| crystal | symmetry | case | method | remark | result |
|---|---|---|---|---|---|
| MgHgZnS3 | #44 | - | r2SCAN | - | hole mass (harmonic mean over directions) 0.470 m_e |
| Hf2PdNi9 | #123 | V(Pd) (q = 0) center, 48-atom simulation cell | r2SCAN | - | density of states within about 0.4 eV of the Fermi level 0.761 states/eV per atom; spin polarisation near the Fermi level -48.40 %; largest spin moment on one atom 0.824 μB |
| NbWMoS6 | P3m1 | As substituting for S (site 1 of 6), 1 in 24 | r2SCAN+SOC | - | density of states within about 0.4 eV of the Fermi level 0.263 states/eV per atom |
| ordered HgS0.4Te0.6 | #119 | (1 0 0) slab, 8.9 Å thick film | rMS-RPBEl | doubtful: the cells may differ in a second way, such as a distortion that only some of them made, so their differences needn't come from the stated change | calculated band gap 0.51 eV |